DFT results

DFT-PBEsol run on rhombohedral CdHgS2 [#160], Al-for-Hg substitution, 1 in every 7 substituted finished: ΔE_sub = -1.6 eV
DFT-PBEsol run on Zr5Te4 [I4/m], Sc substituting for Zr (12-fold site), 1 in 15 finished: ΔE_sub = 0.3 eV